Simulation summary

| Crystal | Case | Method | Remark | net Rh atom uptake per ALD cycle at 300 °C [atoms/nm²] | net Rh atom uptake per ALD cycle at 400 °C [atoms/nm²] |
|---|---|---|---|---|---|
| thermal ALD of rhodium films on Rh(211) from Rh(CH2CHCH2)3, with O2 as the second reactant | doses: 10 Pa for 2 s then 100 Pa for 10 s, with 5 s purges | a mean-field microkinetic model on r2SCAN+rVV10//rev-vdW-DF2 (worse than guessing on published processes) | this model missed its lab check; every site acts as a step edge in the model; the precursor already loosens a ligand as it lands; the model has no sink for the precursor's carbon, so any that stays limits growth; saturation is unsure, as dense layers rebuild the surface; the slab's lower magnetic state isn't used; self-limited growth | 2.7 | 2.4 |